With DFT (r2SCAN), we obtain for K2Te2O5 (P21/c) a convex hull distance ΔE_hull of 0.0 meV atom⁻¹, an atomisation energy per atom of 3.76 eV per atom, a D_calc of 4.24 g/cc and a formation enthalpy with spin-orbit coupling of -1.475 eV per atom.
With r2SCAN+rVV10, we obtain for lithium barium thorium sulfide (Li2Ba2ThS5) (C2/m) an atomic volume of 24.7 A^3/atom.